Calculated properties

Task: estimate the PBEsol result for a neutral vacancy on the Pd sublattice (VPd) (site 5 of 6) in tetragonal Pd₁₅CuIn₄ in P4/mmm (40-atom cell, from the pure elements).
Answer: formation energy E_f 1.23 eV